Crystal; Case; Functional; Remark; Result
amorphous oxide of Ga and Zn in the atomic ratio 5:1; "O atom (bonded to 3 Ga and 1 Zn; 2.68 Å from the defect) at interstitial H (charge -1; as H on metal; nearest metals Ga at 1.6 Å, Ga at 1.7 Å, Ga at 2.8 Å, Ga at 3.0 Å and Ga at 3.1 Å)"; r2SCAN meta-GGA; "such values missed their lab check; a learned potential made the glass; usually not the lowest form at this charge"; "¹⁷O quadrupolar coupling constant C_Q -2.36 MHz; η_Q 0.82"
a-InGaZnO (In:Ga:Zn = 1:4:1); O atom (bonded to 1 In, 1 Ga and 2 Zn at 1.91 to 2.11 Å), non-defective cell, melt-quench realization 7; r2SCAN meta-GGA; "such values missed their lab check; a learned potential made the glass"; "¹⁷O quadrupolar coupling constant C_Q -1.95 MHz; η_Q 0.65"
amorphous Ga-Zn oxide (Ga:Zn = 1:2); "O atom (bonded to 1 Ga and 3 Zn; 3.41 Å from the defect) at an O vacancy holding two H (charge 0; as two H on metals; the missing O was bonded to 2 Ga and 1 Zn; nearest metals Zn at 1.7 Å, Ga at 2.3 Å, Ga at 2.3 Å, Zn at 3.4 Å and Ga at 3.4 Å)"; r2SCAN meta-GGA; "such values missed their lab check; a learned potential made the glass"; "¹⁷O quadrupolar coupling constant C_Q 2.00 MHz; η_Q 0.70"
amorphous oxide of In and Zn in the atomic ratio 2:1; O atom (bonded to 4 Zn at 1.89 to 2.02 Å), non-defective cell, melt-quench realization 3; HSE06 on r²SCAN geometries; "such values missed their lab check; a learned potential made the glass"; ¹⁷O quadrupolar coupling constant C_Q 2.16 MHz
amorphous oxide of In and Ga in the atomic ratio 1:1; "O atom (bonded to 1 In and 2 Ga; 2.94 Å from the defect) at an O vacancy holding one H (charge -1; as H on metal; the missing O was bonded to 1 In and 2 Ga; nearest metals Ga at 1.7 Å, In at 2.0 Å, Ga at 3.0 Å, Ga at 3.5 Å and Ga at 3.5 Å)"; r2SCAN meta-GGA; "such values missed their lab check; a learned potential made the glass; it may ionize in a larger cell; metals trap two of the electrons, and in HSE06 such forms are almost never as stable as charge +1; includes a lasting rearrangement of the glass"; "¹⁷O quadrupolar coupling constant C_Q -2.26 MHz; η_Q 0.70"
a-InGaZnO (In:Ga:Zn = 4:1:1); O atom (bonded to 1 In, 1 Ga and 1 Zn at 1.82 to 2.10 Å), non-defective cell, melt-quench realization 7; HSE06 on r²SCAN geometries; "such values missed their lab check; a learned potential made the glass"; ¹⁷O quadrupolar coupling constant C_Q 5.82 MHz
amorphous oxide of Ga and Zn in the atomic ratio 1:1; "O atom (bonded to 1 Ga and 2 Zn; 3.18 Å from the defect) at interstitial H (charge -1; as a hydroxyl; nearest metals Zn at 2.4 Å, Zn at 2.4 Å, Zn at 2.6 Å, Zn at 2.7 Å and Zn at 3.2 Å)"; HSE06 on r²SCAN geometries; "such values missed their lab check; a learned potential made the glass; metals trap two of the electrons; includes a lasting rearrangement of the glass"; ¹⁷O quadrupolar coupling constant C_Q 5.16 MHz
Ga2O3 (amorphous); O atom (bonded to 4 Ga at 1.95 to 2.10 Å), non-defective cell, melt-quench realization 7; r2SCAN meta-GGA; "such values missed their lab check; a learned potential made the glass"; "¹⁷O quadrupolar coupling constant C_Q 1.57 MHz; η_Q 0.39"
a-InGaZnO (In:Ga:Zn = 2:1:2); O atom (bonded to 2 In and 1 Ga at 1.83 to 2.22 Å), non-defective cell, melt-quench realization 5; r2SCAN meta-GGA; "such values missed their lab check; a learned potential made the glass"; "¹⁷O quadrupolar coupling constant C_Q 4.85 MHz; η_Q 0.30"
amorphous oxide of In and Zn in the atomic ratio 1:1; O atom (bonded to 3 In and 1 Zn at 1.93 to 2.62 Å), non-defective cell, melt-quench realization 7; HSE06 on r²SCAN geometries; "such values missed their lab check; a learned potential made the glass"; ¹⁷O quadrupolar coupling constant C_Q -3.42 MHz
amorphous In-Ga-Zn oxide (In:Ga:Zn = 1:2:1); "O atom (bonded to 2 In and 1 Ga; 2.97 Å from the defect) at an O vacancy (charge 0; the missing O was bonded to 1 In and 2 Ga; nearest metals Ga at 1.5 Å, Ga at 1.8 Å, In at 2.9 Å, In at 2.9 Å and Zn at 3.2 Å)"; r2SCAN meta-GGA; "such values missed their lab check; a learned potential made the glass"; "¹⁷O quadrupolar coupling constant C_Q 4.37 MHz; η_Q 0.45"
amorphous oxide of In and Ga in the atomic ratio 1:2; "O atom (bonded to 1 In and 3 Ga; 3.17 Å from the defect) at an O vacancy holding one H (charge +1; as H on metal; the missing O was bonded to 2 Ga; nearest metals Ga at 1.8 Å, Ga at 2.0 Å, Ga at 2.7 Å, In at 3.3 Å and In at 3.6 Å)"; LAK on r²SCAN geometries; "such values missed their lab check; a learned potential made the glass; the sign means little, as η is near 1"; ¹⁷O quadrupolar coupling constant C_Q -3.49 MHz
a-InGaZnO (In:Ga:Zn = 1:1:4); O atom (bonded to 1 In and 3 Zn at 1.95 to 2.29 Å), non-defective cell, melt-quench realization 5; r2SCAN meta-GGA; "such values missed their lab check; a learned potential made the glass"; "¹⁷O quadrupolar coupling constant C_Q -2.72 MHz; η_Q 0.22"
amorphous InGaZnO4 quenched at 270 K/ps; "O atom (bonded to 3 In and 1 Ga; 2.65 Å from the defect) at an O vacancy with one H 3.0 Å away (charge -1; as H on metal; the missing O was bonded to 1 In, 1 Ga and 1 Zn; the metals nearest to the vacant site are Zn at 1.6 Å, In at 2.0 Å, Ga at 2.5 Å, Zn at 3.1 Å and Zn at 3.5 Å)"; r2SCAN meta-GGA; "such values missed their lab check; a learned potential made the glass; it may ionize in a larger cell; metals trap two of the electrons, and in HSE06 such forms are almost never as stable as charge +1; includes a lasting rearrangement of the glass"; "¹⁷O quadrupolar coupling constant C_Q -2.89 MHz; η_Q 0.46"
a-InGaZnO (In:Ga:Zn = 10:1:1); "O atom (bonded to 4 In; 2.89 Å from the defect) at an O vacancy (charge 0; the missing O was bonded to 2 In and 1 Ga; nearest metals Ga at 1.5 Å, In at 1.6 Å, In at 2.3 Å, In at 3.2 Å and In at 3.5 Å)"; HSE06 on r²SCAN geometries; "such values missed their lab check; a learned potential made the glass"; ¹⁷O quadrupolar coupling constant C_Q -2.05 MHz
a-InGaZnO (In:Ga:Zn = 5:1:6); O atom (bonded to 2 In and 1 Zn at 1.94 to 2.15 Å), non-defective cell, melt-quench realization 7; HSE06 on r²SCAN geometries; "such values missed their lab check; a learned potential made the glass"; ¹⁷O quadrupolar coupling constant C_Q 4.80 MHz